At the HSE06 with spin–orbit coupling level, ordered Ba₀.₅Sr₀.₅Te₂ [P4/nbm] shows a S (undoped, 600 K) of 7 uV/K and a S (undoped, 900 K) of 2 uV/K.
According to r²SCAN, Ir-193 Moessbauer spectrometry of Y₃IrPt₂In₃ [P6̄2m] has a quadrupole splitting (QS) at the Ir site of 2.32 mm/s, an EFG Vzz (Ir) of 15.0 ×10²¹ V/m² and an asymmetry parameter η of the Ir EFG tensor of 0.00.